GFN1-xTB (tight binding) gives orthorhombic GeO8Ti3 (Pmmm) an effective mass of electrons of 1.82 m_0.